DFT results

Formula & Case & Method & Remark & Smallest-magnitude principal value of the ¹¹B hyperfine tensor [MHz] & Principal ¹¹B hyperfine coupling constant with the second-largest absolute value [MHz] & ¹¹B hyperfine tensor eigenvalue of largest magnitude [MHz] & Core-polarization contribution to the ¹¹B isotropic hyperfine coupling constant [MHz] \\
\hline
c-BN & Fe_B center, charge -1, spin 2, about D2d symmetry, nucleus: B with 4 N at 1.50 to 1.59 Å, 2.6 Å from the atom with the most spin, mean of 8 alike & HSE06 & in a test radical the isotropic part was over 25% off the all-electron value & -0.38 & -0.60 & 3.32 & 0.03 \\